First-principles data

With DFT (r2SCAN), we obtain for an O atom (bonded to 2 In, 1 Ga and 1 Zn; 3.27 Å from the defect) at interstitial H (charge -1; as H on metal; nearest metals Ga at 1.6 Å, Zn at 2.3 Å, Zn at 2.5 Å, In at 3.1 Å and Ga at 3.1 Å) in a-InGaZnO4 (cooling rate 270 K/ps) (remark: such values missed their lab check; a learned potential made the glass; usually not the lowest form at this charge; the sign means little, as η is near 1) a NQCC C_Q for ¹⁷O of 2.42 MHz and an asymmetry ηQ of the quadrupole coupling tensor of 0.92.